In the lab, BaSi2 (Pnma) at ambient pressure shows a band gap of 1.3 eV.
Task: estimate the HSE result for EuGe2-type BaSi2 (6 GPa).
Answer: theoretical band gap 0.00 eV

Task: estimate the MS0 result for Cd3Pt2Au (P4/mmm).
Answer: theoretical band gap 0.00 eV

Task: estimate the r2SCAN0 result for ordered MgS0.5Te0.5 (I-42d).
Answer: theoretical band gap 4.41 eV

Q: What does AM05 give for Ni2PdCu3P6 (R-3)?
A: The theoretical band gap is 0.00 eV.

Q: What does HSE give for Cu2CdSnS2Se2 (C2)?
A: The theoretical band gap is 0.95 eV.

Q: What does HSE give for V3W2 (I4/mmm)?
A: The theoretical band gap is 0.00 eV.

Q: What does r2SCAN+SOC give for ordered In0.75Ga0.25P0.75Sb0.25 (R3m) (uniaxial ε_[1-100] = +3%, ε⊥ = 0) (remark: doubtful: the gap is so narrow that the bands may be crossed or inverted)?
A: The theoretical band gap is 0.10 eV.

Q: What does r²SCAN give for Ge3Sn3Se2Te4 (C2/m)?
A: The theoretical band gap is 0.17 eV.

Q: What does GGA-PBEsol give for In2SiO (I-42d)?
A: The theoretical band gap is 0.00 eV.

Q: What does r2SCAN+D3(BJ) give for ordered MgSe0.125S0.125Te0.75 (Pm) (uniaxial [010] strain of -1%)?
A: The theoretical band gap is 3.11 eV.

Q: What does LDA give for ordered Ta0.75Nb0.25W (P4/mmm)?
A: The theoretical band gap is 0.00 eV.

Task: estimate the HSEsol result for ZrPtNiZn (I-4m2).
Answer: theoretical band gap 0.00 eV